First-principles data

DFT (r2SCAN) predicts that monoclinic AlGaIn₂Sb₂AsP (Cm, #8) has a mean distance from As to its 4 nearest neighbours of 2.558 Å and a mean distance from Sb to its 4 nearest neighbours of 2.716 Å. hybrid DFT (HSE06) gives CsKMg2SbAs (Imm2) a mean distance from As to its 4 nearest neighbours of 2.727 Å. DFT (PBEsol) predicts that monoclinic In₂CdGeSb₃As (Cm, #8) has a mean distance from As to its 4 nearest neighbours of 2.607 Å and a mean distance from Sb to its 4 nearest neighbours of 2.769 Å. hybrid DFT (HSE06) gives Zn2Si2P2SbAs (C2) a mean distance from As to its 4 nearest neighbours of 2.405 Å and a mean distance from Sb to its 4 nearest neighbours of 2.559 Å. DFT (r2SCAN) predicts that triclinic AlGa₄As₄N (P1, #1) has a mean distance from As to its 4 nearest neighbours of 2.448 Å. DFT (r2SCAN) predicts that monoclinic Al₂GaInSb₃As (Cm, #8) has a mean distance from As to its 4 nearest neighbours of 2.558 Å and a mean distance from Sb to its 4 nearest neighbours of 2.698 Å.